{"formula": "wurtzite GaN", "sg": "P63mc", "case": "(10-10) surface, 5.5 Å film", "xc": "vdW-DF2", "remark": "doubtful: it includes the strain energy of another functional's geometry", "E_surf [J/m^2]": 1.56}
{"formula": "cinnabar (HgS)", "sg": "P3_221, trigonal", "case": "As_S center, on 1 of 12 sublattice sites", "xc": "HSE06", "calculated energy gap between occupied and unoccupied states [eV]": 1.143, "net magnetic moment of the simulation cell (spin only) [μB]": 1, "largest on-site spin moment [μB]": 0.353}